Pd5AuAgIn5 [Cm] (+1% equibiaxial strain in (100)) was studied in DFT-r2SCAN, where its lattice parameter a equals 9.556 angstrom, its cell length b equals 5.701 angstrom, its lattice parameter c equals 9.161 angstrom, its calculated density equals 9.390 g/cm^3, its mean nearest-neighbour distance equals 2.765 angstrom and its minimum first-shell coordination distance d_min of Pd equals 2.744 angstrom.
Within DFT-r2SCAN, Pt4Cu3AgBi8 [P-3m1] is found to have a lattice parameter a of 8.840 angstrom, a lattice parameter c of 5.413 angstrom, a calculated density of 12.47 g/cm^3 and a mean nearest-neighbour distance of 2.770 angstrom.